DFT results

[PBEsol] Ag₅CdGe₂ (Pmm2): average volume per atom = 17.3 A^3/atom
[PBEsol] Cd₅ZnS₅Se (P2), +1.5% axial strain in the [001] direction: average volume per atom = 24.4 A^3/atom
[LDA] In5NSb4 (R3m): average volume per atom = 29.7 A^3/atom
[WC] FeNiB₂ (Pmc2₁): average volume per atom = 7.8 A^3/atom
[PBE] ordered Sn₀.₇₅Si₀.₂₅O₂ (Cmmm), (100) biaxial strain, ε = +2%: average volume per atom = 11.7 A^3/atom
[PET-OMat-S (machine-learned potential)] TiWO5 (Pm), at 5 GPa: average volume per atom = 12.0 A^3/atom
[CHGNet 0.3.0+D3(BJ) (machine-learned potential)] ordered Cd₀.₅Zn₀.₅Te (P3m1): average volume per atom = 31.1 A^3/atom
[SevenNet-l3i5 (machine-learned potential)] KLaNb₂O₆ (P4/mmm): average volume per atom = 13.6 A^3/atom
[LDA] TiNiSi₄ (Amm2), at 2 GPa: average volume per atom = 12.6 A^3/atom
[GFN1-xTB (tight binding)] CuPt-ordered InP₀.₅As₀.₅, (101̄0) biaxial strain, ε = +3%: average volume per atom = 28.0 A^3/atom
[EAM (force field)] Ti3Ta2 (P3m1): average volume per atom = 17.8 A^3/atom
[SevenNet-0 (machine-learned potential)] Fe₂CoPd₂Ni₃ (C2/m), (010) biaxial strain, ε = -0.8%: average volume per atom = 12.0 A^3/atom